Simulation summary

Compound, Symmetry, System, Method, Result
Ag5Pt, Cmmm, on the lattice of Rh5Pt, GGA-PBEsol, softest optical mode frequency at q = 0 (negative if unstable) 140.1 1/cm
potassium azide, P4/mmm, -, r²SCAN, softest optical mode frequency at q = 0 (negative if unstable) 90.95 1/cm
AuGeSb, P2₁3, with the lattice vectors of AuSnSb, r²SCAN, softest optical mode frequency at q = 0 (negative if unstable) 51.74 1/cm
Ru₂Ti, Fd3̄m, with the lattice vectors of TiCo₂, GGA-PBEsol, softest optical mode frequency at q = 0 (negative if unstable) -135.4 1/cm
Au₄Mn, I4/m, -, GGA-PBEsol, softest optical mode frequency at q = 0 (negative if unstable) 68.91 1/cm
AuPtCaSr, F4̄3m, -, r²SCAN, softest optical mode frequency at q = 0 (negative if unstable) 49.53 1/cm; total EPC strength λ 0.364; electron mean free path (EMFP) at 300 K 9.934 nm
Al₄Mo₂Sc, I4/mmm, -, HSE, softest optical mode frequency at q = 0 (negative if unstable) 134.1 1/cm
Be2SSe, P-4m2, at 8 GPa, r²SCAN, softest optical mode frequency at q = 0 (negative if unstable) 189.2 1/cm; average lattice thermal conductivity at 300 K 115.3 W m-1 K-1; 300 K lattice thermal conductivity (LTC) transverse to the c axis 127.9 W m-1 K-1; c-axis component of the lattice thermal conductivity tensor at 300 K 90.22 W m-1 K-1; mean κ_lat of the monoisotopic crystal at T = 300 K 166.5 W m-1 K-1